{"formula": "Al2La2Se3S", "sg": "Cm", "xc": "DFT (r2SCAN)", "directionally averaged hole effective mass (harmonic mean) [m₀]": 0.295, "highest zone-center phonon frequency of the computed cell [cm⁻¹]": 338.5, "alloy formation enthalpy from the Pm parent compounds LaAlSe2 and LaAlS2 [meV atom⁻¹]": 14.15}
{"formula": "Ge2Y2S5", "sg": "P-3m1", "xc": "r²SCAN+rVV10", "directionally averaged hole effective mass (harmonic mean) [m₀]": 0.581}
{"formula": "Rb2NaNbSe4", "sg": "I-42m", "xc": "MS1", "directionally averaged hole effective mass (harmonic mean) [m₀]": 1.188}
{"formula": "AlInPSb", "sg": "P3m1", "xc": "DFT (r2SCAN)", "directionally averaged hole effective mass (harmonic mean) [m₀]": 0.213}
{"formula": "AlCa2GeP", "sg": "P21/m", "xc": "HLE17", "directionally averaged hole effective mass (harmonic mean) [m₀]": 0.268}
{"formula": "Pb2SSe", "sg": "P-4m2", "xc": "HSE12", "remark": "doubtful", "directionally averaged hole effective mass (harmonic mean) [m₀]": 0.545}
{"formula": "AuNaGeSe2", "sg": "P2/c", "xc": "AM05", "directionally averaged hole effective mass (harmonic mean) [m₀]": 0.395}
{"formula": "CaHgBr2 (calcium mercury bromide)", "sg": "R-3m", "xc": "GLLB-SC", "directionally averaged hole effective mass (harmonic mean) [m₀]": 2.006}
{"formula": "MgCd2Zn2O5 (magnesium cadmium zinc oxide)", "sg": "R3m", "xc": "r²SCAN+rVV10", "directionally averaged hole effective mass (harmonic mean) [m₀]": 0.560}
{"formula": "CdPbBr2I2", "sg": "C2/m", "xc": "DFT (LDA)", "directionally averaged hole effective mass (harmonic mean) [m₀]": 0.648, "GH [GPa]": 8.59, "polycrystalline Young's modulus (Hill) [GPa]": 22.32, "Poisson's ratio (Voigt–Reuss–Hill average)": 0.299}
{"formula": "NaKHOCl", "sg": "Pm", "xc": "DFT (LDA)", "remark": "doubtful", "directionally averaged hole effective mass (harmonic mean) [m₀]": 2.198}
{"formula": "Ti2Pt2SnSi (titanium platinum tin silicide)", "sg": "R3m", "xc": "DFT (r2SCAN)", "directionally averaged hole effective mass (harmonic mean) [m₀]": 0.723}
{"formula": "Li2SiO3", "sg": "Cc", "xc": "DFT (PBEsol)", "remark": "doubtful", "directionally averaged hole effective mass (harmonic mean) [m₀]": 6.756}
{"formula": "MgHg2ZnTe4 (magnesium mercury zinc telluride)", "sg": "P-4m2", "xc": "mBJ", "directionally averaged hole effective mass (harmonic mean) [m₀]": 0.251}
{"formula": "CeNI", "sg": "P4/nmm", "xc": "rVV10", "directionally averaged hole effective mass (harmonic mean) [m₀]": 0.640, "GH [GPa]": 25.28, "polycrystalline Young's modulus (Hill) [GPa]": 62.31, "elastic stiffness constant C11 [GPa]": 125.5, "elastic stiffness constant C12 [GPa]": 32.79}
{"formula": "Sr2HFCl2", "sg": "P-4m2", "xc": "AM05", "remark": "doubtful", "directionally averaged hole effective mass (harmonic mean) [m₀]": 2.416}